* CaFe3Si2 (P63/mmc): r2SCAN R(450 nm) 44 %, R(550 nm) 48 %, R(633 nm) 57 %, R(650 nm) 59 %
* Sr₃SbBr₃ (Pm-3m, cubic): r²SCAN+rVV10 minimum Sr–Br interatomic distance 3.19 Å, minimum Sr–Sb interatomic distance 3.19 Å
* CuTeSCl (P2₁/c, monoclinic): r²SCAN+rVV10 energy above the convex hull 7 meV per atom, energy of cohesion 3.15 eV per atom, crystallographic density Dx 4.49 g/cm^3, E_form (SOC) -0.395 eV per atom
* Ga₃Pd₄Sr₂ (Cmce, orthorhombic): r2SCAN occupation n_4d per Pd atom 9.4, normalized first moment of the occupied Pd 4d projected density of states about EF -3.26 eV, occupation n_4s per Ga atom 1.3, normalized first moment of the occupied Ga 4s projected density of states about EF -6.53 eV, occupation n_4p per Ga atom 2.3, normalized first moment of the occupied Ga 4p projected density of states about EF -2.81 eV
* MoCr3B4 (Imm2): r2SCAN volume dependence of the magnetic moment, ∂ln m/∂ln V 5.76, bulk modulus 268 GPa
* Ga₂RuCa₆ (P-62m, hexagonal): r2SCAN Drude plasma frequency 2.44 eV, vF,rms 3.29 ×10⁵ m/s, ρ0λ product 33.8 ×10⁻¹⁶ Ω m², lowest plasma frequency ωp 1.38 eV, maximum plasma frequency 3.76 eV, resistivity scaling figure of merit ρλ for the best axis 18.0 ×10⁻¹⁶ Ω m²
* CoBr₂·2H₂O (C2/m, monoclinic): r²SCAN+U+rVV10 crystallographic density Dx 3.48 g/cm^3 [measured: density 3.388 g/cm³ (single crystal, 298 K, X-ray density, X-ray Weissenberg)]
* FeB-type ZrSi: r2SCAN occupation n_4d per Zr atom 3.3, normalized first moment of the occupied Zr 4d projected density of states about EF -2.36 eV, occupation n_3p per Si atom 2.9, normalized first moment of the occupied Si 3p projected density of states about EF -3.74 eV
* HfLa₂CaO₆ (R3, rhombohedral): r²SCAN shifted to the HSE06 gap long-wavelength limit of the optical refractive index n∞ 1.98, electronic contribution to the dielectric constant 3.94, index of refraction at 589 nm 2.02, long-wavelength birefringence 0.050, birefringence value (Δn) at λ = 589 nm 0.052, Abbe number Vd 41
* Pm₃CeTl₄S₈ (R-3m, rhombohedral): r²SCAN+rVV10 electron effective mass mn* (density of states) 4.3 mₑ, effective density of states in the conduction band at 300 K 2.2e+20 cm^-3, energy of the next same-spin conduction band above the lowest conduction band 0.00 eV, exchange splitting between the conduction band minima of the two spin channels 0.10 eV, m*_DOS,h 15 mₑ, effective density of states at the valence band edge at 300 K 1.5e+21 cm^-3
* Sc5NbRu6 (Immm): r2SCAN 3d-projected local density of states at the Fermi level per eV per scandium atom 0.41, 4d-projected local density of states at the Fermi level per eV per niobium atom 0.57, 4d-projected local density of states at the Fermi level per eV per ruthenium atom 0.40
* Al₂Cu₄Y₃ (C2/m, monoclinic): r2SCAN L* value 80, CIELAB a* (+ red, − green) 1, color parameter b* 14, metric chroma C*ab 14
* Bi₂CmO₄At (P4/mmm, tetragonal): r²SCAN shifted to the HSE06 gap refractive index at 589 nm (E ⊥ c) 2.78, refractive index for 589 nm light polarised parallel to the c-axis 2.54
* Zn₆Au₃Ir (P2₁/m, monoclinic): r2SCAN formation energy per atom -0.20 eV per atom
* SnCoGe (F-43m, cubic): r2SCAN Drude plasma frequency 5.30 eV, vF,rms 6.21 ×10⁵ m/s, ρ0λ product 11.1 ×10⁻¹⁶ Ω m²
* C3H10HgI3N (P21/c): r²SCAN+rVV10 energy above the convex hull 64 meV per atom, energy of cohesion 3.40 eV per atom, crystallographic density Dx 3.63 g/cm^3, E_form (SOC) -0.263 eV per atom
* C₁₇H₁₃FN₂OS (P-1, triclinic): r²SCAN+rVV10 volume 9.6 Å³/atom
* NiAl2O4 (Imma): HSE06 size of the largest magnetic moment inside any nickel atomic sphere 1.69 μB
* MgCo3Al2 (P4/mmm): r2SCAN formation energy per atom -0.25 eV per atom
* PtNaF₅ (C2/c, monoclinic): r2SCAN volume 14.4 Å³/atom
* Cu₂ZrGe₂ (I4/mmm, tetragonal): r2SCAN hyperbolic window width 0.00 eV, average imaginary part of the interband relative permittivity (800–2500 nm) 37
* GaCuBaGe₂ (I-4m2, tetragonal): r2SCAN R(450 nm) 52 %, R(550 nm) 55 %, R(633 nm) 53 %, R(650 nm) 51 %
* In₂CuF₈ (C2/m, monoclinic): r²SCAN+U net magnetization 0.00 μB per atom
* Zr6NiBi2 (P-62m): r2SCAN occupation n_4d per Zr atom 3.1, normalized first moment of the occupied Zr 4d projected density of states about EF -1.61 eV, occupation n_3d per Ni atom 8.7, normalized first moment of the occupied Ni 3d projected density of states about EF -2.52 eV, occupation n_6s per Bi atom 1.6, normalized first moment of the occupied Bi 6s projected density of states about EF -11.76 eV
* PtCu2Sn8 (C2/m): r2SCAN minimum Cu–Cu interatomic distance 2.52 Å, minimum Cu–Sn interatomic distance 2.58 Å, minimum Pt–Sn interatomic distance 2.68 Å
* Sn₃RhY (I4mm, tetragonal): r2SCAN small-sphere absorption in water over the 400–700 nm range 13 μm²/μm³, small-sphere absorption in water over the 700–1350 nm range 3.8 μm²/μm³
* GaScSr₂Te₅ (Cmc2₁, orthorhombic): r²SCAN+rVV10 electron effective mass along [100] 0.17 mₑ, effective mass of electrons along the crystallographic c axis 0.32 mₑ
* Ce₂PbCs₂Se₆ (C2/m, monoclinic): r²SCAN+rVV10 b-axis hole effective mass 2.3 mₑ, hole effective mass at 2° from the a axis 2.4 mₑ, mh* (2° from c*) 22 mₑ
* ZnMgLa (P-6m2, hexagonal): r2SCAN zz component of the La electric-field-gradient tensor in its principal axis system 12.7 ×10²¹ V/m², lanthanum electric field gradient (EFG) asymmetry parameter 0.00, absolute value of eQV_zz/h at the lanthanum nucleus 63.5 MHz, highest pure quadrupole resonance frequency of lanthanum 13.6 MHz, zz component of the Mg electric-field-gradient tensor in its principal axis system 1.18 ×10²¹ V/m², magnesium electric field gradient (EFG) asymmetry parameter 0.00
* GaPdIrMg (Pmmm, orthorhombic): r2SCAN C11 269 GPa, C12 140 GPa, C13 122 GPa, C22 310 GPa, C23 85.0 GPa, C33 264 GPa
* InAg₄Mg₃ (R-3m, rhombohedral): r2SCAN occupation n_4d per Ag atom 9.9, normalized first moment of the occupied Ag 4d projected density of states about EF -5.48 eV, occupation n_5s per In atom 1.5, normalized first moment of the occupied In 5s projected density of states about EF -6.12 eV, occupation n_5p per In atom 3.2, normalized first moment of the occupied In 5p projected density of states about EF -3.08 eV
* AgZr₃O (Cmcm, orthorhombic): r2SCAN R(450 nm) 53 %, R(550 nm) 58 %, R(633 nm) 58 %, R(650 nm) 58 %